Simulation summary

r2SCAN+rVV10 gives P4/mmm NbIr(101) on I4/mmm Ca4Bi2O(001) a shortest interatomic distance across the interface of 2.86 Å and an interfacial dipole of 0.93 eV. r2SCAN+rVV10 gives the TiPtSn (100)/CaCl2 (010) interface a work per unit area to separate the interface into two free surfaces of 0.61 J m⁻², a shortest interatomic distance across the interface of 2.43 Å and an interfacial dipole of -0.13 eV. r2SCAN+rVV10 predicts that R-3m PdCoO2(01-12) on R-3 ScCl3(0001) (remark: this method failed a lab check: work of separation) has a work per unit area to separate the interface into two free surfaces of 0.36 J m⁻². r2SCAN+rVV10 gives ML WSe2/Tl (0001) an unrelaxed W_sep of 0.428 J m⁻², an equilibrium interlayer distance d_eq of 3.266 Å, a contact work function of 3.559 eV and an E_vac(with sheet) − E_vac(without sheet) of 0.339 eV. r2SCAN with HSE06 band edges predicts that the ErSi/AlN (10-10) contact (remark: this method failed its lab check; 4f levels left out) has an n-type Schottky barrier height of 2.32 eV and a p-type Schottky barrier height of 3.29 eV. r2SCAN+rVV10 with HSE06 band edges gives ML MoS2/ZrSiS (remark: this method failed a lab check: a barrier's change between two contacts, against spectra) an n-type Schottky barrier height of 0.725 eV and a p-type Schottky barrier height of 1.353 eV. r2SCAN+rVV10 predicts that a Cu (111) coating on BaWO4 (001) (scheelite type) (remark: this method failed a lab check: a work of adhesion's change between two substrates) has a reversible work per unit area to separate the interface into two free surfaces of 0.58 J m⁻², a work of adhesion (lesser of the work of separation and twice the metal surface energy) of 0.58 J m⁻² and a contact angle θ of 133 deg. r2SCAN meta-GGA gives crystalline Cu3Al on amorphous ZrO2 (remark: a learned potential made the glass) a Φ_m of the separated electrode of 4.565 eV and a rigid work of separation of 1.686 J m⁻².